Simulation summary

| Formula | Space group | System | Method | Remark | Theoretical Eg [eV] |
|---|---|---|---|---|---|
| cubic CsNa₂As | Fm-3m, no. 225 | - | DFT-HSE06 | - | 1.18 |
| rhombohedral Cu₃Mn | R-3m, no. 166 | - | DFT-HSE06 | not the ground state | 0.00 |
| cubic CrMn₂Ga | Fm-3m, no. 225 | (001)-plane biaxial strain: +2.4% | SOGGA | doubtful | 0.00 |
| orthorhombic Mg₂RuCd | Imm2, no. 44 | in the Mg₂RuIn lattice | WC | - | 0.00 |